## Sn<sub>3</sub>Sr<sub>4</sub>Tl (No. 25)
r2SCAN meta-GGA results
real dielectric function ε<sub>1</sub>(633 nm): 11
optical dielectric constant (imaginary part, 633 nm): 15

## B2 AuLu (No. 221)
r2SCAN meta-GGA results
real dielectric function ε<sub>1</sub>(633 nm): -5.7
optical dielectric constant (imaginary part, 633 nm): 4.4

## HfNi4Ga3 (P4/mmm)
r2SCAN meta-GGA results
real dielectric function ε<sub>1</sub>(633 nm): 4.2
optical dielectric constant (imaginary part, 633 nm): 14

## CoSiZr<sub>4</sub> (No. 124)
r2SCAN meta-GGA results
real dielectric function ε<sub>1</sub>(633 nm): -2.2
optical dielectric constant (imaginary part, 633 nm): 23

## copper germanide (Cu<sub>3</sub>Ge) (No. 221)
r2SCAN meta-GGA results
real dielectric function ε<sub>1</sub>(633 nm): -18
optical dielectric constant (imaginary part, 633 nm): 5.0

## PtTe<sub>3</sub>Y<sub>4</sub> (No. 65)
r²SCAN+rVV10 results
real dielectric function ε<sub>1</sub>(633 nm): 6.2
optical dielectric constant (imaginary part, 633 nm): 5.2

## NbNiRhGa (I-4m2)
r2SCAN meta-GGA results
real dielectric function ε<sub>1</sub>(633 nm): 11
optical dielectric constant (imaginary part, 633 nm): 28

## Hg<sub>2</sub>InLi<sub>2</sub> (No. 127)
r2SCAN meta-GGA results
real dielectric function ε<sub>1</sub>(633 nm): -20
optical dielectric constant (imaginary part, 633 nm): 12